First-principles data

We ran BEEF-vdW + harmonic transition-state theory on rescaled rev-vdW-DF2 geometries and vibrations on inward diffusion of N at the Si-terminated hexagonal MoSi2(10-11) surface (the most weakly bound atom of an adsorbed layer of 5.6 N atoms/nm² (4 per cell), with the others left on the surface, from its most stable site up to 2.15 Å deep to that 2.15 to 4.3 Å deep) (remark: not checked against measurements; the layer reconstructs the surface, and other reconstructions may be lower; metastable, as a structure with another adatom moved lies lower; a lower route may have been missed) and found that its rate constant at 200 °C expressed as log₁₀(k/s⁻¹) is -11.7, its rate constant at 300 °C expressed as log₁₀(k/s⁻¹) is -7.4 and its rate constant at 400 °C expressed as log₁₀(k/s⁻¹) is -4.3.